Calculations on the (Be_Al + Ca_Al) complex in AlN (charge -1, spin 1/2, about C1 symmetry, nucleus: N with 1 Be at 1.80 Å and 3 Al at 1.88 to 1.89 Å, 2.62 Å from the atom with the most spin) with PBEsol on HSE06 geometries yield a ¹⁴N Fermi contact hyperfine constant of 12.4 MHz, a ¹⁴N dipolar HFCC A_dip (A∥ = A_iso + 2A_dip) of 7.31 MHz, a ¹⁴N NQCC of 0.87 MHz and an atomic spin population (Voronoi partitioning) of 0.143 electrons.

Calculations on the (Fe_Ga + F_i) complex in GaN (charge -1, spin 5/2, about Cs symmetry, nucleus: N with 3 Ga at 1.90 to 1.99 Å and 1 Fe at 2.04 Å, 2.04 Å from the atom with the most spin, mean of 2 alike) with PBEsol on HSE06 geometries yield a ¹⁴N Fermi contact hyperfine constant of 5.81 MHz, a ¹⁴N dipolar HFCC A_dip (A∥ = A_iso + 2A_dip) of 1.38 MHz, a ¹⁴N NQCC of -0.84 MHz and an atomic spin population (Voronoi partitioning) of 0.191 electrons.